Cs10MoAs14O2S2I2 [No. 1] was studied in r²SCAN, where its formation enthalpy equals -0.92 eV/atom.
Within r²SCAN, Mn4Fe3 [No. 139] is found to have a V/N of 12.9 A^3/atom.
Within PBEsol, Ta4Ir5As5 [No. 82] is found to have a modulus of elasticity in shear of 55 GPa and an E-modulus of 150 GPa.
Within r²SCAN+DMFT at 600 K with a fixed double counting, paramagnetic, Mo2Mn3Ge [P63/mmc] (double counting: fixed, bands: r2scan, kelvin: 600) is found to have an Eg (DMFT, paramagnetic) of 0.0 eV, a largest dynamically screened local magnetic moment along a single axis in the paramagnetic phase (DMFT) of 1.20 Bohr magnetons and a largest DMFT instantaneous local moment m_inst along the spin quantisation axis of 2.27 Bohr magnetons.
Within PBEsol+DMFT at 600 K with a fixed double counting, Co2RhBi3 [No. 193] (double counting: fixed, kelvin: 600) is found to have a proportion of states on the magnetic ions at the poorer edge of the DMFT band gap, defined as 0 if the gap is absent or set by a broad band of 0.00 %.
Within r²SCAN, TiMo4Ga2 [No. 47] is found to have a formation enthalpy of -0.26 eV/atom.
Within r²SCAN, HfTaN3 [R3c] is found to have a formation enthalpy of -1.51 eV/atom.
Within r²SCAN+rVV10, ScAs3Se6 [R-3m] is found to have a formation enthalpy of -0.46 eV/atom.
Within r²SCAN, CsSiNH4F14 [P21] is found to have a formation enthalpy of -1.91 eV/atom.
Within r²SCAN, CaHf5Pd [No. 1] is found to have a ρ_calc of 10.53 g/cc, a formation energy with respect to competing phases of 53 meV per atom, a cohesive energy of 5.60 eV/atom and a density of states at the Fermi energy of 0.76 per eV per atom.
Ca2La4Ni3N6 [No. 139] was studied in r²SCAN, where its magnetization M equals 0.00 μ_B/atom.
Bi2Cu2O5 [No. 166] was studied in r²SCAN+rVV10 (remark: the magnetic order is undecided), where its magnetization M equals 0.00 μ_B/atom.
The (102) surface of Pt8CrO4(SO4)7 [P-4] (no spin) was studied in r²SCAN (remark: may be polar), where its specific surface energy equals 0.82 J m-2.
Within r²SCAN+rVV10, InAlNbSe5 [No. 5] is found to have a formation enthalpy of -0.86 eV/atom.
AgSbTe [No. 164] was studied in r²SCAN+rVV10, where its V/N equals 27.9 A^3/atom.
Within r²SCAN, the (10-10) surface of PdPt9 [P-6m2] is found to have a specific surface energy of 1.73 J m-2.